First-principles data

Hf2Ti2AlN3 (P-3m1) by PET-MAD-S 1.6 (machine-learned potential) → volume 12.5 Å3/atom
tungsten molybdenum selenide (W₂MoSe₆), 2D sheet, on the lattice of W2MoS6 by GGA-PBEsol (remark: doubtful) → effective mass of electrons 0.51 m_e
hexagonal ordered W₀.₅Mo₀.₅S₂ (P-6m2) by PBEsol+D3(BJ) → E_form -1.07 eV/atom
trigonal PdNi₂ intermetallic (P-3m1), +2% uniaxial strain along [0001], other dimensions held by PET-OMat-S (machine-learned potential) → strain energy 4.907 meV atom⁻¹, uniaxial stress σ (positive in tension) 6.125 GPa
CdPb2Te3 (C2) by PET-OMat-S (machine-learned potential) → E_form -0.38 eV/atom
tetragonal MgScTe₂I (I-4m2) by DFT-LDA → effective mass of electrons 0.46 m_e
trigonal cesium platinum carbide (Cs₂PtC₂) (P-3m1) by TPSS → effective mass of electrons 0.34 m_e
monoclinic ordered Sn₀.₅Si₀.₅O₂ (C2), +2.4% biaxial strain in the (010) plane by GGA-PBEsol → directional harmonic mean hole mass ⟨1/mh*⟩⁻¹ 1.848 m_e
InGaAlAs3 (P3m1), -0.75% uniaxial strain along [11-20] by GFN1-xTB (tight binding) → volume 23.8 Å3/atom
cubic titanium nitride fluoride (F-43m), on the lattice of HfNF by GW (G0W0 from PBE) → theoretical lowest direct bandgap 2.886 eV
Ni2Cu3 (C2/m), -2% uniaxial strain along [100] by DFT-LDA (remark: doubtful: the average over energy may be far from the value at the Fermi level itself, and can even change the other way) → electronic density of states near the Fermi level (within about 0.2 eV) 0.811 states/eV per atom
orthorhombic iron cobalt nickel boride (FeCoNi₂B₂) (Fmm2), +2.25% shear strain between [100] and [010] by GGA-PBE → electronic density of states near the Fermi level (within about 0.2 eV) 0.915 states/eV per atom, spin polarisation near the Fermi level -38.84 %, largest atomic spin magnetic moment 2.058 μ_B, strain energy 1.495 meV atom⁻¹, stress in shear 2.419 GPa